Simulation summary

ZrMnGe (P-62m), spins parallel / GGA-PBEsol / lattice constant a: 6.635 Å / lattice constant c: 3.781 Å / density: 7.562 g/cm³ / mean distance to the nearest neighbour: 2.588 Å
CrLi2O4Sr (I-42m) / HSE06 / lattice constant a: 5.265 Å / lattice constant c: 6.773 Å / density: 3.847 g/cm³ / mean distance to the nearest neighbour: 1.922 Å